DFT results

* H2 adsorbed on Rh(111) precovered with 7.9 NH per nm², 1.01 nm² cell: r²SCAN+rVV10//rev-vdW-DF2 (remark: the same calculation in rev-vdW-DF2 missed its lab check on clean surfaces; it may split as it lands; the slab's lower magnetic state isn't used; it binds differently on the clean surface) adsorption energy relative to that on the clean surface (positive = destabilized) 0.53 eV
* (CH3)3CNH2* on C6H6-precovered Mo(110), 1.7 C6H6 nm⁻², 1.75 nm² surface supercell: optB88-vdW//rev-vdW-DF2 (remark: the same calculation in rev-vdW-DF2 missed its lab check on clean surfaces; the clean surface's cell may differ in width) adsorption energy relative to that on the clean surface (positive = destabilized) 0.14 eV
* HCO adsorbed on Ru(0001) precovered with 2.9 PF3 per nm², 1.02 nm² cell: rev-vdW-DF2 (remark: this method missed its lab check on clean surfaces; an adsorbed state may be short-lived) adsorption energy relative to that on the clean surface (positive = destabilized) 0.00 eV
* Si2Cl6 on iPr-amd-precovered Co/Si-terminated CoSi(100) (1.3 iPr-amd/nm²), 1.56 nm² cell, iPr-amd: N,N'-diisopropylacetamidinate: rev-vdW-DF2 (remark: this method missed its lab check on clean surfaces; an adsorbed state may be short-lived; the clean surface's cell may differ in width) adsorption energy relative to that on the clean surface (positive = destabilized) 0.39 eV
* AlH(CH3) adsorbed on Al-terminated θ-CuAl2(001) precovered with 3.8 (Cp) per nm², 1.83 nm² surface supercell: RPBE//rev-vdW-DF2 (remark: the same calculation in rev-vdW-DF2 missed its lab check on clean surfaces; the surface itself rearranges; an adsorbed state may be short-lived; the search may have missed a lower arrangement of the layer; the clean surface's cell may differ in width) adsorption energy relative to that on the clean surface (positive = destabilized) 1.80 eV
* IrCp(CO)2 adsorbed on Ir(211) precovered with 5.5 H per nm², 1.82 nm² surface supercell: r²SCAN+rVV10//rev-vdW-DF2 (remark: the same calculation in rev-vdW-DF2 missed its lab check on clean surfaces; an adsorbate's ring lies on the surface, and has nearly left its metal; a pose with a barely broken bond is lower; an adsorbed state may be short-lived; it may split as it lands) adsorption energy relative to that on the clean surface (positive = destabilized) 1.27 eV
* AlCl3 on Al/Sc-terminated Al3Sc(111) with 4.3 preadsorbed N(CH3)2 per nm², 1.16 nm² surface supercell: rev-vdW-DF2 (remark: this method missed its lab check on clean surfaces; the layer rearranges into a higher form than its reference, and a lower one may exist; it binds differently on the clean surface) adsorption energy relative to that on the clean surface (positive = destabilized) 0.52 eV
* Ni(dmap)2 adsorbed on Ni/Si-terminated NiSi(111) precovered with 2.6 H per nm², 1.54 nm² cell, dmap: 1-dimethylamino-2-propoxide: optB88-vdW//rev-vdW-DF2 (remark: the same calculation in rev-vdW-DF2 missed its lab check on clean surfaces; an adsorbed state may be short-lived) adsorption energy relative to that on the clean surface (positive = destabilized) 0.73 eV